Computed values

crystal; case; functional; remark; result
initially clean TiO2-terminated tetragonal SrTiO3(001) slab with 9.9 HF per square nanometre adsorbed; cell area 1.21 nm²; r²SCAN+rVV10; a rebuilt layer, which a real surface needn't reach; "q_H from Bader charge analysis, averaged over added H with 1 O in the first coordination shell 0.65 e; average H–O distance for added H with 1 bonded O neighbours 0.995 Å"
diamond(100)-(2×1) whose dimer atoms each carry one H, with 1.0 HCl adsorbed per nm²; cell area 1.01 nm²; r²SCAN+rVV10; a rebuilt layer, which a real surface needn't reach; "q_Cl from Bader charge analysis, averaged over added Cl with 1 C in the first coordination shell -0.33 e; average Cl–C distance for added Cl with 1 bonded C neighbours 1.822 Å"